First-principles data

Calculations on GST124 (I4̄m2) with PBE yield a volume per atom of 33.0 Å³ per atom.
With PET-OMat-S (machine-learned potential), we obtain for NdAlSi (I41md) (-1.5% biaxial strain in the (001) plane) a volume per atom of 21.3 Å³ per atom.